According to HSE06+BSE, Nb2SrBa3O9 (P-3m1, No. 164) has a binding energy E_bind of the lowest momentum-direct exciton of 0.750 eV, a photon energy of the first optically allowed exciton resonance of 4.047 eV and an index of refraction at 589 nm (excitons included) of 2.185.